Computed values

Ra4La2RuSbO12 in R-3m; DFT-r2SCAN; average QTAIM charge of Ra: 1.62 e; average QTAIM charge of La: 2.08 e; average QTAIM charge of Ru: 2.13 e; average QTAIM charge of Sb: 3.02 e; average QTAIM charge of O: -1.32 e
Gd₂FeSbO₇ in Imma; r²SCAN+U; energy offset ΔE to the next same-spin valence band: 0.49 eV
MgPd₄Te in Amm2; DFT-r2SCAN; D(EF) with spin-orbit interaction: 0.38 per eV per atom
Fr₂LiCeI₆ in Fm-3m; r²SCAN+U; average QTAIM charge of Fr: 0.87 e; average QTAIM charge of Li: 0.92 e; average QTAIM charge of Ce: 1.85 e; average QTAIM charge of I: -0.75 e
BaSrZnN₂ in I4mm; DFT-r2SCAN; formation energy from the elements: -0.6 eV/atom
K₄NpO₂(SO₄)₂Cl in P2/c; DFT-HSE06; calculated minimum direct band gap: 4.09 eV
SrMnNpO₅ in P-1; r²SCAN+U; average QTAIM charge of Sr: 1.65 e; average QTAIM charge of Mn: 1.54 e; average QTAIM charge of Np: 2.82 e; average QTAIM charge of O: -1.20 e
LiCrV(PO₄)₂F₂ in P1; r²SCAN+U; magnetic polarization J: 0.28 T